Computed values

Q: What does r2SCAN give for Ge (germanium) (space group Fd$\bar{3}$m) (fully relaxed (111)[$\bar{1}$$\bar{1}$2] shear deformation)?
A: The interatomic distance of the Ge-Ge neighbours stretched most by the load at 17.5% strain in shear is 2.511 angstrom and the interatomic distance of the Ge-Ge neighbours stretched most by the load at 21% strain in shear is 2.538 angstrom.